Computed values

| Compound | Space group | System | expt. | Functional | Remark | Static k value |
|---|---|---|---|---|---|---|
| TiGeO4 | I-4m2 | fixed TiSnO4 cell | - | PBEsol | doubtful: two programs disagree under PBEsol | 34.2 |
| MgSnP2O8 | C2/m | - | - | PBEsol | - | 8.5 |
| KAuSe2O8 | P-1 | - | - | PBEsol | - | 5.3 |
| YScO2S | P4mm | - | - | r2SCAN | - | 13.2 |
| MgZnSe2 | Pna21 | - | - | r2SCAN | - | 8.0 |
| Bi2Si2O7 | C2/m | at a pressure of 6 GPa | - | r2SCAN+D3(BJ)-ATM | - | 15.5 |
| KNaZnS2 | C2/c | - | - | r2SCAN | - | 10.7 |
| Rb2LiIrBr6 | P-3m1 | - | - | PBEsol | - | 8.3 |
| Ca3SeC3 | P-6m2 | - | - | PBEsol | - | 17.9 |
| CsRbMg2P2 | P4mm | - | - | PBEsol | - | 11.5 |
| Ba2BiNbO6 | R-3 | - | - | PBEsol | - | 183.1 |
| LuNbO4 | C2/m | - | LuNbO4 (C2/c): static permittivity = 17.4 (ceramic, microwave frequency (GHz)) | PBEsol | - | 38.7 |